Calculated properties

PBEsol predicts that PtAg2Cu3 [P2/m] (on the lattice of NiAg2Cu3) has a softest optical mode frequency at q = 0 (negative if unstable) of 72.02 1/cm.
r2SCANh gives delafossite CuInO2 [No. 166] a calculated band gap E_g of 1.4 eV.
PBEsol predicts that Cd1 S7 Zn6 [No. 160] has a conduction-band effective mass of 0.16 m₀.
r²SCAN gives Al1 As5 B2 Ga2 [No. 160] a lattice parameter a of 3.765 Å, a lattice parameter c of 46.64 Å, a crystal density of 4.896 g/cm3 and an average nearest-neighbor distance of 2.238 Å.